Task: estimate the r2SCAN+rVV10 result for CHF3 on the fluorinated β-Ga2O3(010) surface carrying 2.9 terminal and 8.7 bridging F atoms per nm² (coverage 0.73 per nm², intact) (remark: the surface is metastable, as it has a lower form).
Answer: shortest F(adsorbate)-Ga(surface) bond length 2.30 angstrom, maximum change in C–F bond length upon adsorption 0.066 angstrom and maximum change in C–H bond length upon adsorption -0.003 angstrom

Task: estimate the r2SCAN+rVV10 result for atomic F adsorbed on amorphous InGaZnO4 with 6.9 OH per nm² (coverage 0.86 per nm²) (remark: one small patch, and a learned potential made the glass; the surface is metastable, as it has a lower form).
Answer: shortest F(adsorbate)-Ga(surface) bond length 1.85 angstrom